## niobium(III) nitride (I41md, no. 109)
r2SCAN results
ρ: 8.17 g/cc
E_coh per atom: 6.91 eV per atom
experiment: NbN (phase not stated): cohesive energy = 347 kcal/mol, or 7.52 eV per atom; NbN (δ, cubic, B1 (rock-salt), Fm-3m): density = 8.47 g/cm³ (calculated from X-ray lattice constants)

## WFeAl2Si2 (Pmma, no. 51)
r2SCAN results
ρ: 7.37 g/cc
energy above the convex hull of competing phases: 85 meV/atom
E_coh per atom: 5.06 eV per atom

## Si12C11 (C222, no. 21)
r2SCAN results
ρ: 3.14 g/cc
energy above the convex hull of competing phases: 38 meV/atom
E_coh per atom: 6.33 eV per atom

## MgNiMn2O6 (R-3, no. 148)
r2SCAN+U results
ρ: 5.01 g/cc
energy above the convex hull of competing phases: 0 meV/atom

## Rb3TlCu2Nb2O2Te6 (P21, no. 4)
r2SCAN results
ρ: 4.88 g/cc
energy above the convex hull of competing phases: 52 meV/atom
E_coh per atom: 3.83 eV per atom

## CaAu5Al (I-4m2, no. 119)
r2SCAN results
ρ: 13.21 g/cc
energy above the convex hull of competing phases: 13 meV/atom
E_coh per atom: 3.77 eV per atom
N(E_F): 0.33 per eV per atom

## Y4Ru3Pt9 (Pm-3m)
r2SCAN results
ρ: 14.72 g/cc
energy above the convex hull of competing phases: 193 meV/atom
E_coh per atom: 6.16 eV per atom
N(E_F): 0.54 per eV per atom

## Hf12Re5Os4Ag5 (P4/mmm)
r2SCAN results
ρ: 15.74 g/cc
energy above the convex hull of competing phases: -16 meV/atom
E_coh per atom: 6.62 eV per atom
N(E_F): 0.36 per eV per atom

## SrLaAsS (R3m, no. 160)
r2SCAN+rVV10 results
ρ: 4.83 g/cc
energy above the convex hull of competing phases: 75 meV/atom
E_coh per atom: 5.16 eV per atom

## WZ aluminium arsenide
r2SCAN+rVV10 results
ρ: 3.73 g/cc
energy above the convex hull of competing phases: 6 meV/atom
E_coh per atom: 4.01 eV per atom
experiment: AlAs (F-43m): cohesive energy = 3.78 eV per atom (bulk 3D crystal); AlAs (phase not stated): density = 3760 kg/m³ (4 K)

## BaMg4Te4S (P213, no. 198)
r2SCAN+rVV10 results
ρ: 3.86 g/cc
energy above the convex hull of competing phases: 101 meV/atom
E_coh per atom: 3.54 eV per atom

## CrSn6Ge6Te13 (P1, no. 1)
PBEsol results
ρ: 6.56 g/cc
energy above the convex hull of competing phases: 46 meV/atom
N(E_F): 0.16 per eV per atom

## NaSc4As2Te3 (P63/mmc, no. 194)
r2SCAN results
ρ: 4.98 g/cc
energy above the convex hull of competing phases: 32 meV/atom
E_coh per atom: 4.45 eV per atom
N(E_F): 0.34 per eV per atom

## Sc4RhSn4 (C2/m, no. 12)
r2SCAN results
ρ: 6.24 g/cc
energy above the convex hull of competing phases: 50 meV/atom
E_coh per atom: 4.56 eV per atom
N(E_F): 0.54 per eV per atom

## ZnBe3Te4 (P3m1, no. 156)
r2SCAN+rVV10 results
ρ: 5.25 g/cc
energy above the convex hull of competing phases: 28 meV/atom
E_coh per atom: 3.37 eV per atom

## Os4HgSb12 (Im-3, no. 204)
r2SCAN results
ρ: 9.66 g/cc
energy above the convex hull of competing phases: 72 meV/atom
E_coh per atom: 3.67 eV per atom
N(E_F): 1.02 per eV per atom

## paracelsian-type SrGa2Si2O8
r2SCAN results
ρ: 3.79 g/cc
energy above the convex hull of competing phases: -26 meV/atom
E_coh per atom: 5.82 eV per atom

## Cu6Al19Se32 (P-4, no. 81)
r2SCAN results
ρ: 4.24 g/cc
energy above the convex hull of competing phases: 0 meV/atom
E_coh per atom: 3.92 eV per atom
N(E_F): 0.25 per eV per atom

## GdY7Si8O28 (P1)
r2SCAN results
ρ: 4.28 g/cc
energy above the convex hull of competing phases: 5 meV/atom
E_coh per atom: 6.90 eV per atom

## CaY5RuIr3Ge2Si4 (Cm, no. 8)
r2SCAN results
ρ: 7.58 g/cc
energy above the convex hull of competing phases: 47 meV/atom
E_coh per atom: 5.82 eV per atom
N(E_F): 0.31 per eV per atom

## ordered SrHf0.5Ti0.5O3 (P21/c, no. 14)
r2SCAN+U results
ρ: 6.45 g/cc
energy above the convex hull of competing phases: 10 meV/atom

## RbY2Au4 (I4/mmm)
r2SCAN results
ρ: 9.90 g/cc
energy above the convex hull of competing phases: 75 meV/atom
E_coh per atom: 3.95 eV per atom
N(E_F): 0.56 per eV per atom

## TiSnO4 (Cmmm, no. 65)
r2SCAN results
ρ: 5.67 g/cc
energy above the convex hull of competing phases: 25 meV/atom
E_coh per atom: 5.79 eV per atom

## GeAs2O5 (P21, no. 4)
r2SCAN results
ρ: 3.73 g/cc
E_coh per atom: 4.39 eV per atom

## Hf2V3Re (P63/mmc, no. 194)
r2SCAN results
ρ: 11.80 g/cc
E_coh per atom: 5.97 eV per atom
N(E_F): 1.209 per eV per atom

## NiPd5 (P4/nmm, no. 129)
r2SCAN results
ρ: 11.46 g/cc
energy above the convex hull of competing phases: 19 meV/atom
E_coh per atom: 4.19 eV per atom
N(E_F): 1.21 per eV per atom

## Mg2NiO3 (P63/mmc, no. 194)
r2SCAN+U results
ρ: 4.62 g/cc
energy above the convex hull of competing phases: 66 meV/atom

## AgCu2TaS4 (P-42m, no. 111)
r2SCAN results
ρ: 4.93 g/cc
energy above the convex hull of competing phases: -10 meV/atom
E_coh per atom: 4.49 eV per atom

## CuRu2Br6 (Cm, no. 8)
r2SCAN results
ρ: 5.70 g/cc
energy above the convex hull of competing phases: 54 meV/atom
E_coh per atom: 3.08 eV per atom
N(E_F): 0.67 per eV per atom

## Zn5HfV5BO21 (P1)
r2SCANh results
ρ: 4.73 g/cc
energy above the convex hull of competing phases: 54 meV/atom

## K2PaCl6 (P21/c, no. 14)
r2SCAN+rVV10 results
ρ: 3.15 g/cc
energy above the convex hull of competing phases: -49 meV/atom
E_coh per atom: 4.18 eV per atom

## NaCaLa3O6 (R-3c)
r2SCAN results
ρ: 5.70 g/cc
E_coh per atom: 6.16 eV per atom